Calculated properties

crystal & space group & case & theory & remark & result \\
\hline
monoclinic MnPO$_4$·H$_2$O (1 1 1) surface & #15 & terminated by O over O, from the bulk band edges & HSE06 & - & E$_{vac}$ − E$_{VBM}$ 9.16 eV \\
tetragonal HoNaRb$_2$F$_6$ & #87 & barium substituting for rubidium, at the defect's most favorable μ limit & r2SCAN with HSE06 band edges & further charges may be stable & E$_{form}$ (E$_F$ at midgap) -2.37 eV \\
IrVTe4 & Cm & - & r2SCAN+rVV10 & - & total magnetic moment per atom 0.00 μ_B/atom \\
monoclinic SnAu$_3$P$_7$ (1 0 0) surface & #11 & terminated by Au$_2$Sn over 2 P, from the bulk band edges & HSE06 & - & electron affinity 4.52 eV \\
monoclinic GaMgAgSe$_3$ & #8 & silver on the magnesium site & HSE06 & - & acceptor ionization energy (0/1−) 0.13 eV; (0/1−) CTL below the CBM 1.17 eV \\
tetragonal germanium disulfide & #122 & nitrogen substituting for sulfur & r2SCAN with HSE06 band edges & - & emission FWHM at 300 K for electron capture in charge state 0 0.47 eV \\
monoclinic Ta$_3$LaO$_9$ (0 0 1) surface & #12 & terminated by 6 O over 3 Ta, from the bulk band edges & r2SCAN & - & electron affinity 4.61 eV \\
tetragonal Ti$_2$OF$_5$ (1 1 0) surface & #139 & terminated by half a layer of F over Ti$_2$OF$_3$ & r2SCAN & - & vacuum work function 5.26 eV \\